WMo₃Te₄S₄ (space group No. 187), T = 600 K | r²SCAN+rVV10 | ω at 50% κph accumulation 83 1/cm | ω at 90% κph accumulation 134 1/cm
TlCuAsO₄ (space group No. 15), T = 300 K | r²SCAN | ω at 50% κph accumulation 47 1/cm | ω at 90% κph accumulation 303 1/cm
BaRh₂Ge₄S₆ (space group No. 61), T = 600 K | r²SCAN | ω at 50% κph accumulation 44 1/cm | ω at 90% κph accumulation 101 1/cm
GaCrSbO₆ (space group No. 102), T = 600 K | r²SCAN+U | ω at 50% κph accumulation 93 1/cm | ω at 90% κph accumulation 236 1/cm
La₃BO₃N₂ (space group No. 62), T = 600 K | r²SCAN | ω at 50% κph accumulation 60 1/cm | ω at 90% κph accumulation 326 1/cm
CaPdIrO6 (space group P-31c), at 300 K | r²SCAN | ω at 50% κph accumulation 80 1/cm | ω at 90% κph accumulation 156 1/cm
Ba2SiTe2S2 (space group P21/m), at 300 K | r²SCAN+rVV10 | ω at 50% κph accumulation 31 1/cm | ω at 90% κph accumulation 71 1/cm
Fe₃Ge₂O₈ (space group No. 14), T = 300 K | r²SCAN+U | ω at 50% κph accumulation 57 1/cm | ω at 90% κph accumulation 118 1/cm
Sc₂Se₃ (scandium(III) selenide) (space group No. 148), T = 600 K | r²SCAN | ω at 50% κph accumulation 49 1/cm | ω at 90% κph accumulation 116 1/cm
AgBi₅Te₈ (space group No. 216), T = 300 K | r²SCAN+rVV10 | ω at 50% κph accumulation 15 1/cm | ω at 90% κph accumulation 63 1/cm
Mg₂TeSe (space group No. 8), T = 300 K | r²SCAN+rVV10 | ω at 50% κph accumulation 38 1/cm | ω at 90% κph accumulation 84 1/cm
Y4Ga2O9 (space group P21/c), at 300 K | r²SCAN | ω at 50% κph accumulation 42 1/cm | ω at 90% κph accumulation 123 1/cm
MgHgTe₂ (space group No. 122), T = 300 K | r²SCAN+rVV10 | ω at 50% κph accumulation 15 1/cm | ω at 90% κph accumulation 72 1/cm
BiGaCrO₆ (space group No. 102), T = 300 K | r²SCAN | ω at 50% κph accumulation 68 1/cm | ω at 90% κph accumulation 179 1/cm
IrF4 (space group Fdd2), at 600 K | r²SCAN | ω at 50% κph accumulation 38 1/cm | ω at 90% κph accumulation 90 1/cm
RbAgZrSeS₂ (space group No. 11), T = 300 K | r²SCAN+rVV10 | ω at 50% κph accumulation 30 1/cm | ω at 90% κph accumulation 139 1/cm